Calculated properties

| crystal | system | method | remark | stable charge across the gap of GaAs [e] |
|---|---|---|---|---|
| As dangling bond (backed by two Ga and one As) near the interface of Al2O3 on As-terminated GaAs(001) | in GaAs, 1.2 Å from the lower As-terminated GaAs(001)/Al2O3 interface (no. 2) | TASK | one site in one model; shallow levels aren't counted | -1 |